DFT results

- ThZnO3 [Pnma, No. 62], (100) surface plane: r²SCAN ionization potential 5.48 eV
- MnO [P42/mnm, No. 136], (100) surface plane: r2SCAN+U ionization potential 4.42 eV
- LuOCl [P4/nmm, No. 129], (001) surface plane: r2SCAN+rVV10 ionization potential 7.79 eV
- NaAlSe2O8 [C2/m, No. 12], (001) surface plane: r²SCAN ionization potential 6.89 eV
- Ni2In-type SrF2 [P63/mmc], (11-24) surface: r²SCAN ionization potential 6.66 eV [experiment: SrF2 (Fm-3m): ionisation energy 10.96 eV (printed as work function, counted from valence band top)]
- Cd3Na2S6 [P-4m2, No. 115], (001) surface plane: r2SCAN+rVV10 ionization potential 4.07 eV
- ordered Hg0.25Zn0.75S [Pmn21, No. 31], (010) surface plane: r²SCAN ionization potential 6.10 eV
- AlPON2 [C2/c, No. 15], (010) surface plane: r²SCAN ionization potential 5.71 eV
- AlScCO [R-3m, No. 166], (01-12) surface plane: r²SCAN ionization potential 3.59 eV
- HfMg2Se4 [Cmmm, No. 65], (201) surface plane: r2SCAN+rVV10 ionization potential 5.89 eV
- BiInO3 [P-1], (010) surface: r²SCAN ionization potential 5.54 eV
- BaSiF6 [R-3m, No. 166], (11-20) surface plane: r²SCAN ionization potential 9.11 eV
- Ca4TeSe3 [R-3m], (01-18) surface: r2SCAN+rVV10 ionization potential 4.55 eV
- Na2GeS3 [Cmc21, No. 36], (100) surface plane: r²SCAN ionization potential 5.19 eV
- KNbTe2 [R-3m], (10-17) surface: r²SCAN ionization potential 3.23 eV
- MgPt3O4 [Cmmm], (021) surface: r²SCAN ionization potential 5.19 eV
- zavaritskite (BiOF) [P4/nmm], (001) surface: r²SCAN ionization potential 6.98 eV
- WAlBaNaO6 [P42/mmc, No. 131], (112) surface plane: r²SCAN ionization potential 6.19 eV
- BaSb2Te4 [R-3m, No. 166], (0001) surface plane: r²SCAN ionization potential 5.58 eV
- ScFeZn2O5 [P63/mmc, No. 194], (10-10) surface plane: r2SCAN+U ionization potential 5.47 eV
- cubic spinel Zn2SiO4, (100) surface plane: r²SCAN ionization potential 7.33 eV
- Mg2BaSb2 [P-3m1, No. 164], (01-11) surface plane: r2SCAN+rVV10 ionization potential 3.92 eV
- ordered NaCd0.5Zn0.5Br2 [I-42m, No. 121], (102) surface plane: r²SCAN ionization potential 5.80 eV
- HgCs4P2 [R-3m, No. 166], (0001) surface plane: r2SCAN+rVV10 ionization potential 1.91 eV
- InSr2O3I [P4/nmm, No. 129], (001) surface plane: r2SCAN+rVV10 ionization potential 6.69 eV
- K2PrCl5 [Pnma], (011) surface: r2SCAN+rVV10 (remark: 4f levels left out) ionization potential 6.90 eV
- K3As [P63/mmc, No. 194], (10-10) surface plane: r2SCAN+rVV10 ionization potential 2.15 eV
- perovskite NaSbO3 [Pnma, No. 62], (001) surface plane: r²SCAN ionization potential 7.02 eV
- orthorhombic BaSi2 [Pnma, No. 62], (001) surface plane: r²SCAN ionization potential 3.27 eV
- hexagonal InFeO3, (10-10) surface plane: r2SCAN+U+rVV10 ionization potential 5.79 eV
- Si3BC3S [P-3m1], (0001) surface: r2SCAN+rVV10 ionization potential 5.62 eV
- AlScO3 [Cmcm, No. 63], (011) surface plane: r²SCAN ionization potential 7.68 eV